Formula	Space group	Case	Functional	Result
BaSnF6	R-3	Ga on Sn's site	the study of a defect in DD-RSH-CAM (with r2SCAN's lattice and size correction)	DD-RSH-CAM acceptor transition level of the defect relative to the valence band maximum 4.61 eV; depth of the deepest CTL from the closest band edge (DD-RSH-CAM functional) 4.61 eV
LiCaN	Pnma	interstitial H	the study of a defect in DD-RSH-CAM (on r2SCAN+rVV10's structures)	DD-RSH-CAM acceptor transition level of the defect relative to the valence band maximum 2.40 eV; depth of the deepest CTL from the closest band edge (DD-RSH-CAM functional) 0.52 eV; interstitial H donor level below the CBM (DD-RSH-CAM) 0.52 eV
(NO2)2(S3O10)	Cc, #9	H_i	the study of a defect in DD-RSH-CAM (with r2SCAN+rVV10's lattice and size correction)	DD-RSH-CAM acceptor transition level of the defect relative to the valence band maximum 4.34 eV; depth of the deepest CTL from the closest band edge (DD-RSH-CAM functional) 3.62 eV; interstitial H donor level below the CBM (DD-RSH-CAM) 4.26 eV; formation energy of interstitial H⁺ with the Fermi level at the valence band maximum (DD-RSH-CAM, H2 gas reference) -3.89 eV
alacranite (As8S9)	P2/c	interstitial H	the study of a defect in DD-RSH-CAM (with r2SCAN+rVV10's lattice and size correction)	DD-RSH-CAM acceptor transition level of the defect relative to the valence band maximum 1.84 eV; depth of the deepest CTL from the closest band edge (DD-RSH-CAM functional) 1.10 eV; interstitial H donor level below the CBM (DD-RSH-CAM) 1.10 eV; formation energy of interstitial H⁺ with the Fermi level at the valence band maximum (DD-RSH-CAM, H2 gas reference) -0.07 eV
Ruddlesden-Popper Ba2ZrO4	I4/mmm, #139	O_i	the study of a defect in DD-RSH-CAM (with r2SCAN's lattice and size correction)	DD-RSH-CAM acceptor transition level of the defect relative to the valence band maximum 3.47 eV; depth of the deepest CTL from the closest band edge (DD-RSH-CAM functional) 2.47 eV